First-principles data

Compound & System & Theory & Remark & Result \\
\hline
α-cristobalite SiO2(101) with 4.9 single silanols per nm² & reaction O-Mn(EtCp)* + N2H4 → O-Mn(NHNH2)* + EtCpH (co-reactant's ligand exchange; following O-H* + Mn(EtCp)2 → O-Mn(EtCp)* + EtCpH; the grafted Mn is bonded to one O and one OH of the surface), 1.63 nm² cell & ωB97M-V//r2SCAN+rVV10 & not checked against measurements & energy of adsorption before reaction, with negative values for bound states -0.92 eV; net reaction energy including product desorption, from separated reactants to separated products 0.96 eV; product-complex energy relative to the separated reactants (products adsorbed, not yet desorbed) -0.02 eV; ΔE_des of the gaseous product 0.98 eV \\
β-Si₃N₄(0001) slab capped with 6.0 NH₂/nm² and 6.0 NH/nm² & etch step (*N)2(*NH)Si(OCH3) + HCl(g) → (*N)2(*NH)SiCl + CH3OH(g) (HCl replacing OCH3), simulation cell of 1.50 nm² & r2SCAN+rVV10 & not checked against measurements; a proton is already shared or passed in the adsorbed state & energy change on adsorption of the intact reactant (negative if bound) -1.09 eV \\
H/Si(001)-(2×1) surface & reaction GaCH3(g) + H* → GaH(CH3)* (insertion in a surface bond) at a surface Ge atom next to Ge, in-plane supercell area of 2.36 nm² & HSE06-D3(BJ)//r2SCAN+rVV10 & not checked against measurements & energy change on reactant adsorption (adsorbed minus separated) -0.81 eV; final-state energy referenced to the separated reactants -1.56 eV \\
2×1-reconstructed Si(100) surface with each dimer atom capped by a single hydrogen atom & reaction Si-H* + Ge2H6 → Si-GeH3* + GeH4 (ligand exchange on a hydrogen-ended surface; GeH3 = germyl), in-plane supercell area of 1.18 nm² & RPBE//r2SCAN+rVV10 & not checked against measurements & energy change on reactant adsorption (adsorbed minus separated) 0.38 eV; reaction energy after byproduct desorption, relative to the separated reactants 1.32 eV; final-state energy with the by-product desorbed, referenced to the isolated reactants (best site found) 0.03 eV; reaction energy ΔE from non-interacting reactants to adsorbed products, desorption not included 1.46 eV; energy required to desorb the gaseous product -0.14 eV \\
clean Ge(111)-(2×2) with adatoms & reaction AsH2C(CH3)3(g) → AsHC(CH3)3* + H* (dissociative adsorption; AsHC(CH3)3 goes to the Ge rest atom and H to the Ge adatom) at an adatom and the nearest rest atom (bare Ge and bare Ge), A = 1.66 nm² per surface cell & HSE06-D3(BJ)//r2SCAN+rVV10 & not checked against measurements & energy of adsorption before reaction, with negative values for bound states -0.84 eV; product energy referenced to the separated reactants -1.51 eV \\